First-principles data

Compound; Space group; Case; Method; Remark; Result
Cd2Al; P-62m; on the lattice of Ag2Al; rev-vdW-DF2; doubtful; density of states within about 0.2 eV of the Fermi level 0.445 states/eV per atom
LaAlGe; I4₁md; -; LDA; -; density of states within about 0.2 eV of the Fermi level 0.177 states/eV per atom
Pd₂In; Fd3̄m; in the unit cell of Ni₂In; TPSS; -; density of states within about 0.2 eV of the Fermi level 0.591 states/eV per atom
CaAg2GaS4; I-42m; -; HISS; -; density of states within about 0.2 eV of the Fermi level 0.240 states/eV per atom
In3AlNSb3; Amm2; -; r2SCAN+D3(BJ); -; density of states within about 0.2 eV of the Fermi level 0.204 states/eV per atom
PtCo₃Si₄; R3; -; LDA; -; density of states within about 0.2 eV of the Fermi level 0.436 states/eV per atom
NbCuNi₆; Cmmm; -2% biaxial strain parallel to (001); r2SCAN+SOC; -; "density of states within about 0.2 eV of the Fermi level 0.955 states/eV per atom; energy relative to the unstrained cell 9.974 meV/atom; mean in-plane stress, positive in tension -7.278 GPa"
Y4O; Pm-3m; -; HSE06; -; density of states within about 0.2 eV of the Fermi level 1.009 states/eV per atom
Rh₅Ni; P4/mmm; uniaxial [001] strain of -2%; HSE06; -; "density of states within about 0.2 eV of the Fermi level 0.835 states/eV per atom; energy relative to the unstrained cell 4.565 meV/atom; uniaxial stress, positive in tension -5.526 GPa"
Si; P6̄2m; -; LDA; -; density of states within about 0.2 eV of the Fermi level 0.436 states/eV per atom
V₂WIn; P4/mmm; in the unit cell of Ti₂WIn; HSE06; -; "density of states within about 0.2 eV of the Fermi level 0.761 states/eV per atom; spin polarisation near the Fermi level 42.68 %; largest spin moment on one atom 1.953 μB"
NbRuIrCo; Pmmm; +1.6% biaxial strain parallel to (001); r²SCAN; -; "density of states within about 0.2 eV of the Fermi level 0.775 states/eV per atom; mean Fermi velocity 4.256 10⁵ m/s; energy relative to the unstrained cell 9.999 meV/atom; mean in-plane stress, positive in tension 6.970 GPa"
ZrTiCSe; P6̄m2; -; LDA; -; density of states within about 0.2 eV of the Fermi level 0.257 states/eV per atom
PdCu₄Sb; F4̄3m; [001]–[110] shear strain: +3.38%; LDA; -; "density of states within about 0.2 eV of the Fermi level 0.403 states/eV per atom; energy relative to the unstrained cell 2.589 meV/atom; shear stress 1.902 GPa"
SrN₂; I4/mmm; -; rVV10; -; "density of states within about 0.2 eV of the Fermi level 0.527 states/eV per atom; mean Fermi velocity 4.995 10⁵ m/s; Drude plasma energy (mean over directions) 4.936 eV; Drude plasma energy (in the basal plane) 4.118 eV; Drude plasma energy (along c) 6.260 eV; resistivity times mean free path, ρλ (mean over directions) 11.25 10⁻¹⁶ Ω m²"
Ni3Sn4; C2/m; -; PBEsol; -; density of states within about 0.2 eV of the Fermi level 0.414 states/eV per atom